Simulation summary

crystal, symmetry, functional, density of states within about 0.2 eV of the Fermi level [states/eV per atom]
Pt₂Ni₃Si₄, P3m1, DFT (r2SCAN), 0.451